Simulation summary

PET-OMat-S (machine-learned potential) run on WC-type NbN (P-6m2), -1.6% biaxial strain in the (10-10) plane (remark: without LO-TO splitting) finished: highest zone-center phonon frequency = 566 cm⁻¹
MACE-MPA-0+D3(BJ) (machine-learned potential) run on HfSn3S5Se3 (Pm) finished: formation energy = -0.76 eV per atom